Simulation summary

Q: What does DFT (r2SCAN) give for Ba3MgGe2 (Ibam) (T/K = 600)?
A: The cutoff frequency for 50% of the phonon heat transport in 100 nm grains is 31 cm^-1 and the cutoff frequency for 90% of the phonon heat transport in 100 nm grains is 78 cm^-1.